{"formula": "Heusler Au2InLa", "sg": "Fm-3m", "xc": "r²SCAN", "density [g/cm³]": 11.52, "energy above competing phases [meV/atom]": 21, "cohesive energy [eV/atom]": 4.06, "states at Fermi level [per eV per atom]": 0.44}
{"formula": "Cu3NiS4", "sg": "I-42m", "xc": "r²SCAN", "density [g/cm³]": 4.60, "energy above competing phases [meV/atom]": 21, "cohesive energy [eV/atom]": 3.84, "states at Fermi level [per eV per atom]": 0.73}